First-principles data

According to hybrid DFT (HSE06), LaY3Si4 (Pm, No. 6) (Amm2 configuration, 39% heteroatomic pairs) has an electronic DOS in a window of about ±0.4 eV centered on the Fermi energy of 0.494 states/eV per atom.